Calculated properties

m-hafnium oxide, N_O–Sr_Hf pair, C1-symmetric defect at the 3-fold O site, q = -1 by PBEsol at r2SCAN's lattice => bond length r(N–O) in the defect centre 1.523 Å
HZO (HfZrO4) (Pc, No. 7), N_O–Sr_Hf pair, orthorhombic (polar), (001) planes occupied alternately by Hf and Zr, defect charge 0, O site with CN = 3, C1 local symmetry by PBEsol at r2SCAN's lattice => bond length r(N–O) in the defect centre 1.384 Å
β-gallium oxide, Li_Ga–N_O pair, defect charge 0, Ga site with CN = 6 and O site with CN = 3, C1 point symmetry by PBEsol at r2SCAN's lattice => bond length r(N–O) in the defect centre 1.358 Å, mean Li–O distance (defect Li to 2 O neighbours) 1.957 Å
bare Si(100) in the p(2×2) buckled-dimer reconstruction, N atom (bonded to O and Co, and to Si of the surface) of intact adsorbed Co(CO)3(NO), adsorbate coverage of 0.85 per nm² by r2SCAN+rVV10 => interatomic distance between bonded N and O atoms 1.46 Å, interatomic distance between bonded N and Co atoms 1.87 Å, interatomic distance of the N-Si bond (adsorbate to substrate) 1.78 Å, height h above the top non-H atom of the adsorbate-free slab 0.9 Å
bixbyite indium oxide, point defect N_i, charge state +1, C1 symmetry by r2SCAN meta-GGA => bond length r(N–O) in the defect centre 1.251 Å, total spin magnetic moment 2 μB
α-quartz SiO2 (P3221), interstitial N, charge +1, C1 symmetry by HSE06 at r2SCAN's lattice => bond length r(N–O) in the defect centre 1.193 Å
anatase TiO2 (I41/amd), N on O's site next to Y on Ti's site, charge +1, C1 symmetry by HSE06 at r2SCAN's lattice => bond length r(N–O) in the defect centre 1.334 Å